r2SCAN meta-GGA gives Mg2Ga4Sn [P-1] a field gradient Vzz (Sn) of -8.00 ×10²¹ V/m² and a field gradient's asymmetry (Sn) of 0.85. r2SCAN meta-GGA gives yttrium iridium copper germanide (Y₂Ir₄CuGe₃) [P-4m2] a states at the Fermi level of 0.51 per eV per atom.